Computed values

Compound & Case & Theory & Integrated spin density summed over all C sites [electrons] & Integrated spin density summed over all Co sites [electrons] & Integrated spin density summed over all Si sites [electrons] \\
\hline
4H-SiC & Co atom occupying a Si lattice site, 4H crystal, hexagonal (h) silicon lattice site, Q = -2, electron spin 3/2, roughly C3v defect geometry & HSE & 0.32 & 2.50 & 0.18 \\